The reaction BCl3 → BCl2* + Cl* (dissociative adsorption) on bare Co(0001) surface (0.84 nm² surface cell) was studied in r2SCAN+rVV10, where its Bader charge of the reacting B atom at the transition state equals 1.12 e and its Bader charge of the reacting Cl atom at the transition state equals -0.56 e.